With the RPA on the bulk modulus (on r2SCAN's orbitals), we obtain for Ra3SrN2F2 (space group Cm) a RPA bulk modulus of 48.7 GPa.
Calculations on La4Os6O19 (lanthanum osmium oxide) (space group I23, no. 197) with r²SCAN yield a ρ_calc of 8.97 g/cm^3, an energy relative to the most stable decomposition products of -27 meV/atom, a crystal binding energy relative to isolated atoms of 6.15 eV/atom and a Fermi-level density of states of 0.03 per eV per atom.
With r2SCAN+rVV10, we obtain for Na2MgCl4 (sodium magnesium chloride) (space group Pbam, no. 55) an enthalpy of formation of -2.18 eV/atom.
With HSE06, we obtain for CaO3 (calcium oxide) (space group Aea2, no. 41) a net magnetization of 0.00 μB/atom.
With r²SCAN, we obtain for Pr3Ta2N6 (praseodymium tantalum nitride) (space group I4/mmm, no. 139) a V/N of 14.9 Å³ per atom.
Calculations on the (112) surface plane of Ni2O(SO4) (space group I41/amd, no. 141) with r2SCAN+U yield an ionization energy of 5.90 eV.
Calculations on CaCd3O4 (calcium cadmium oxide) (space group Cmmm, no. 65) with r²SCAN yield a ρ_calc of 6.95 g/cm^3, an energy relative to the most stable decomposition products of 3 meV/atom and a crystal binding energy relative to isolated atoms of 3.84 eV/atom.
Calculations on YCr2B6 (yttrium chromium boride) (space group Immm, no. 71) with r²SCAN yield an elastic shear modulus of 185.5 GPa and a Young's modulus (Y) of 427 GPa.